First-principles data

cubic Dy2O3, silver interstitial | r2SCAN (remark: the guest may have taken a host atom's site) | closest silver–oxygen distance, charge state -1: 2.25 Å